| compound | space group | functional | result |
|---|---|---|---|
| Zr3Ti2Pt3 | P63/mcm | r²SCAN | shear modulus 67.3 GPa; Young's modulus 177 GPa; Poisson ratio 0.32; density 10.8 g/cm³; hydrostatic bulk modulus 163 GPa; universal anisotropy index 0.12 |
| barysilite-type Pb3Si2O7 | - | r²SCAN | nearest neighbours (Si–O) 1.61 Å; nearest neighbours (Pb–O) 2.20 Å |
| orthorhombic Pb2 S3 Sr1 | #71 | r2SCAN+rVV10 | energy above hull 9 meV/atom; cohesive energy 4.17 eV/atom; density 6.22 g/cm³; formation energy with spin-orbit coupling -1.192 eV/atom |
| rhombohedral Cr2 Mg1 Mn1 Se6 | #146 | r²SCAN | site moments (Mn) 3.47 μB |
| triclinic O10 Ru3 Sr2 | #2 | r2SCAN shifted to the HSE06 gap | refractive index at long wavelengths 3.22; electronic permittivity 10.4; refractive index at 589 nm 3.42; birefringence at long wavelengths 0.342; birefringence at 589 nm 0.330; onset of direct absorption at 1 per μm 1.23 eV |
| tetragonal Mg5 Pd4 Zr1 | #123 | r²SCAN | electrons outside the atoms per formula unit 0.02 |
| orthorhombic Au1 Ca3 Pd2 | #65 | r²SCAN | theoretical band gap with spin-orbit coupling 0.00 eV |
| rhombohedral Ag3 Pt1 | #166 | r²SCAN | reflectance (450 nm) 51 %; reflectance (550 nm) 70 %; reflectance (633 nm) 76 %; reflectance (650 nm) 77 % |
| tetragonal Au1 Pd1 Zr2 | #123 | r²SCAN | formation energy -0.55 eV/atom |
| orthorhombic Br3 I1 Nb1 | #71 | HSE | theoretical band gap 1.71 eV |
| rhombohedral Au1 Ni1 Se2 | #166 | r²SCAN | electrons per atom (filled shells, Ni 3d) 8.6; band centre from the Fermi level (filled shells, Ni 3d) -2.63 eV; electrons per atom (filled shells, Au 5d) 9.6; band centre from the Fermi level (filled shells, Au 5d) -3.35 eV; electrons per atom (filled shells, Se 4p) 4.5; band centre from the Fermi level (filled shells, Se 4p) -3.72 eV |
| Ni9Sn2Ge | P4/mmm | r²SCAN | electrons per atom (filled shells, Ni 3d) 8.9; band centre from the Fermi level (filled shells, Ni 3d) -1.85 eV; electrons per atom (filled shells, Sn 5s) 1.5; band centre from the Fermi level (filled shells, Sn 5s) -8.57 eV; electrons per atom (filled shells, Sn 5p) 2.9; band centre from the Fermi level (filled shells, Sn 5p) -4.62 eV |
| Sn2SbTe4 | Cmmm | r2SCAN+rVV10 | absorption of a small sphere in water (400 to 700 nm) 8.1 μm²/μm³; absorption of a small sphere in water (700 to 1350 nm) 2.1 μm²/μm³ |
| orthorhombic Ac1 Cs3 O3 | #74 | r2SCAN+rVV10 | electron mass (along c) 0.41 m_e; electron mass (along b) 0.42 m_e; electron mass (along a) 0.50 m_e |
| Cd2UO5 | C2/c | r²SCAN | elastic constant (C46) 3.2 GPa |
| monoclinic Ca2 Sr5 | #15 | r²SCAN | elastic constant (C46) 1.4 GPa |